PET-OMat-S (machine-learned potential) run on rock-salt zirconium(IV) carbide (remark: without LO-TO splitting) finished: highest-frequency Γ mode without LO–TO splitting = 360 1/cm [experimental value: zone-centre TO phonon = 13 THz (zone-centre optical mode, TO and LO not distinguished)]
SCAN run on orthorhombic Pb3F5I (space group Cmc21), under 3 GPa finished: computed smallest direct gap = 3.931 eV